DFT results

transition-state theory on HSE06-D3(BJ)//r2SCAN+rVV10 with a ωB97M-V cluster correction run on α-cristobalite SiO2(101) surface with 4.9 single silanol groups/nm², reaction O-WF4(OH)* + H2O → O-WF3(OH)2* + HF (co-reactant's ligand exchange; following O-H* + WF6 → O-WF5* + HF and then O-WF5* + H2O → O-WF4(OH)* + HF; the grafted W is bonded to one O of the surface), lateral cell size 1.63 nm² (remark: r2SCAN+rVV10 missed its lab check on barriers) finished: log10 of the rate constant (s⁻¹) for reaction from the adsorbed state at 300 °C = 0.7, log10 of the rate constant (s⁻¹) for reaction from the adsorbed state at 400 °C = 2.5